We ran r2SCAN on HSE06 geometries on a substitutional copper impurity at the silicon site in low quartz (silica) (charge -1, spin 1, about C2 symmetry, nucleus: O with 1 Si at 1.58 Å and 1 Cu at 1.81 Å, 1.81 Å from the atom with the most spin, mean of 2 alike) and found that its ¹⁷O quadrupole coupling constant is -3.47 MHz and its integrated spin magnetization in the atom's Voronoi volume is 0.171 electrons.